## TaSbO$_{4}$ in Pna2$_{1}$
r²SCAN results
shear modulus: 57 GPa
Young's modulus: 138 GPa

## GaAl3Sb4 in Pmn21, interstitial H
r2SCAN+rVV10, against HSE06's band edges results
defect's donor level, below the conduction-band bottom: 0.99 eV
defect's acceptor level, above the valence-band top: 0.35 eV
defect's deepest level, from the nearer band edge: 0.35 eV
formation energy of interstitial H⁺ at the valence-band top: 1.56 eV

## spinel Ga$_{2}$ZnO$_{4}$
r2SCAN+rVV10 results
formation energy: -2.07 eV/atom

## monoclinic AgSCN
r²SCAN results
bulk modulus: 23 GPa

## Sc$_{4}$Pb$_{3}$O$_{12}$ in R3
r²SCAN results
density: 6.98 g/cm³
energy above competing phases: 30 meV/atom

## Sn$_{3}$Al$_{2}$Ir$_{3}$Os$_{3}$Ta$_{5}$Li$_{2}$ in C2
r²SCAN results
bulk modulus: 203 GPa

## Ti$_{4}$Zr$_{5}$N$_{10}$ in P$\bar{1}$, point defect He$_{i}$
r²SCAN results
change of the cell's net moment with one He atom added: 0.00 μB

## AgAlO2 in Pna21
r²SCAN results
mean surface energy of the equilibrium shape: 1.25 J/m²

## Zr$_{12}$BaC$_{9}$O$_{6}$ in Cmcm
r²SCAN results
bulk modulus: 139 GPa

## FeNiCu$_{2}$S$_{4}$ in P$\bar{4}$2m
r²SCAN results
net magnetic moment: 0.00 μB/atom

## BeSiN$_{2}$ in Pmc2$_{1}$
r²SCAN results
density-of-states mass of the electrons: 0.77 mₑ
density-of-states mass of the holes: 3.07 mₑ
electrons' least distance to the next band, among the states near their edge: 1.99 eV
electron mass in the lightest direction: 0.35 mₑ
electron mass in the heaviest direction: 0.60 mₑ
distance from the electrons' edge to the other spin's: 0.00 eV

## NaNbMo3Se6S2 in P63/mmc
HSE results
calculated least direct gap: 1.78 eV
calculated band gap with spin-orbit coupling: 1.67 eV

## GaSr$_{3}$NaSb$_{2}$Te$_{2}$ in P2$_{1}$/c
r2SCAN+rVV10 results
density: 4.73 g/cm³
energy above competing phases: 22 meV/atom
cohesive energy: 3.56 eV/atom

## (01$\bar{1}$3) Sn$_{2}$Ga$_{23}$As$_{11}$P$_{12}$ surface in P3m1
r²SCAN results
surface energy: 0.85 J/m2

## (01$\bar{1}$5) Hf$_{2}$ScSrN$_{4}$ surface in R$\bar{3}$m
r²SCAN results
surface energy: 1.51 J/m2

## AlGaZnTeSe$_{3}$ in P1
r2SCAN+rVV10 results
shear modulus: 26 GPa
Young's modulus: 65 GPa

## TiWBe2 in Fm-3m
GGA-PBEsol results
density: 8.68 g/cm³
energy above competing phases: 324 meV/atom
states at Fermi level: 0.95 per eV per atom

## (101) HfScAgSe$_{4}$ surface in Imma
the study of adsorption in HSE06+D4 (starting from r2SCAN's structures) results
adsorption energy of CO by HSE06+D4: -0.74 eV

## (001) CuK$_{17}$C$_{18}$O$_{18}$N$_{18}$ surface in C2
r²SCAN results
surface energy: 0.31 J/m2

## MoNa$_{2}$Te$_{4}$O$_{12}$ in C2/c
the study of doping limits (r2SCAN, against HSE06's band edges) results
n-type doping limit below the conduction-band bottom: 0.92 eV
p-type doping limit above the valence-band top: 1.31 eV

## YScMg14 in P4/mmm
r²SCAN results
shear modulus: 27 GPa
Young's modulus: 67 GPa

## GaHfRu$_{2}$ in Fm$\bar{3}$m
r²SCAN results
density: 12.34 g/cm³
energy above competing phases: 17 meV/atom
cohesive energy: 6.09 eV/atom
states at Fermi level: 0.88 per eV per atom

## La$_{2}$OTe$_{2}$ in Pnma
r²SCAN results
net magnetic moment: 0.00 μB/atom

## (010) Ta$_{4}$NiZn$_{3}$Bi$_{2}$La$_{2}$Sr$_{4}$O$_{24}$ surface in P$\bar{1}$, against: InP
r²SCAN results
semilocal ionisation energy: 4.43 eV
semilocal electron affinity: 1.36 eV

## (334) ZnCu$_{2}$Ca$_{2}$SrSi$_{3}$ surface in Cmcm
LDA results
surface energy: 1.16 J/m2

## MgIn2SeS3 in C2/m
r2SCAN+rVV10 results
density: 4.46 g/cm³
energy above competing phases: 15 meV/atom
cohesive energy: 3.73 eV/atom

## InAl2BO6 in Pnma
r²SCAN results
density: 4.91 g/cm³
energy above competing phases: 56 meV/atom
cohesive energy: 6.02 eV/atom

## Cu$_{4}$Ni$_{9}$V$_{3}$ in P2$_{1}$/m
r²SCAN results
net magnetic moment: 0.00 μB/atom

## PbBaS$_{2}$ in I4$_{1}$/amd
r2SCAN+rVV10 results
density: 5.77 g/cm³
energy above competing phases: 14 meV/atom
cohesive energy: 4.42 eV/atom

## (130) ZnO surface in Cmcm
r²SCAN results
surface energy: 0.79 J/m2

## WTa$_{2}$Rb$_{2}$TeO$_{12}$ in C2/m
HSE results
formation energy: -2.26 eV/atom

## Cu$_{3}$Bi$_{2}$Cs$_{3}$O$_{6}$ in R$\bar{3}$m
r2SCAN+rVV10 results
net magnetic moment: 0.00 μB/atom